{"formula": "C4NbTa2Ti", "sg": "No. 99", "case": "Sc incorporated on the Ta sublattice (Sc_Ta) (site 1 of 2), 1-in-8 replacement", "xc": "AM05", "remark": "doubtful: it includes the strain energy of another functional's geometry", "substitutional energy [eV]": -0.34}